First-principles data

Sr₂Na₂Si₅O₁₃ (P1̄, no. 2), temperature: 300 | r²SCAN | lattice thermal conductivity along the most conductive direction at room temperature (BTE, r2SCAN): 2.02 W/mK | r2SCAN-BTE orientationally averaged lattice thermal conductivity at room temperature in the isotopically pure limit: 1.60 W/mK | four-phonon (4ph) share of scattering among the phonons responsible for heat transport at room temperature from the Peierls–Boltzmann equation in r2SCAN: 23.0 % | r2SCAN BTE mean free path Λ50 at 50% thermal conductivity accumulation at room temperature: 5.1 nm | κph,a (300 K, r2SCAN BTE): 2.01 W/mK | component of the lattice thermal conductivity tensor along b at room temperature (DFT-r2SCAN, BTE): 1.20 W/mK
2H-WSe₂ | r²SCAN+D4 | lattice thermal conductivity along the most conductive direction at room temperature (BTE, r2SCAN): 56.72 W/mK
HgBeSi₂As₄ (I4̄, no. 82) | r²SCAN | lattice thermal conductivity along the most conductive direction at room temperature (BTE, r2SCAN): 9.78 W/mK
AlHg₂CuTe₄ (Pmn2₁, no. 31) | r²SCAN+rVV10 | lattice thermal conductivity along the most conductive direction at room temperature (BTE, r2SCAN): 1.32 W/mK | fraction of lattice thermal conductivity κL retained in 50 nm grains at room temperature in r2SCAN with van der Waals interactions: 56.4 %
GeSbS (P-1) | r²SCAN+rVV10 | lattice thermal conductivity along the most conductive direction at room temperature (BTE, r2SCAN): 8.38 W/mK
HgBeS2 (I-42d) | r²SCAN | lattice thermal conductivity along the most conductive direction at room temperature (BTE, r2SCAN): 2.15 W/mK | relative increase in r²SCAN κ_lat at room temperature on removing phonon-isotope scattering: 0.5 %
β-GaS | r²SCAN+rVV10 | lattice thermal conductivity along the most conductive direction at room temperature (BTE, r2SCAN): 40.82 W/mK
ilmenite-type ZnGeO₃ (R3̄, no. 148) | r²SCAN | lattice thermal conductivity along the most conductive direction at room temperature (BTE, r2SCAN): 10.81 W/mK
ZnCu₂O₄ (I4₁/amd, no. 141) | r²SCAN | lattice thermal conductivity along the most conductive direction at room temperature (BTE, r2SCAN): 32.48 W/mK
Zn₂CdMgTe₄ (I4̄, no. 82), temperature: 300 | r²SCAN+rVV10 | lattice thermal conductivity along the most conductive direction at room temperature (BTE, r2SCAN): 6.87 W/mK | r2SCAN-BTE orientationally averaged lattice thermal conductivity at room temperature in the isotopically pure limit: 6.90 W/mK | four-phonon (4ph) share of scattering among the phonons responsible for heat transport at room temperature from the Peierls–Boltzmann equation in r2SCAN: 19.4 % | r2SCAN BTE mean free path Λ50 at 50% thermal conductivity accumulation at room temperature: 230.2 nm | κph,a (300 K, r2SCAN BTE): 6.87 W/mK | component of the lattice thermal conductivity tensor along b at room temperature (DFT-r2SCAN, BTE): 6.87 W/mK
Ho₂O₂S (P3̄m1, no. 164) | r²SCAN+rVV10 | lattice thermal conductivity along the most conductive direction at room temperature (BTE, r2SCAN): 20.06 W/mK
Zn₂Cd₂TeSe₃ (C2, no. 5) | r²SCAN | lattice thermal conductivity along the most conductive direction at room temperature (BTE, r2SCAN): 5.21 W/mK | relative increase in r²SCAN κ_lat at room temperature on removing phonon-isotope scattering: 1.5 %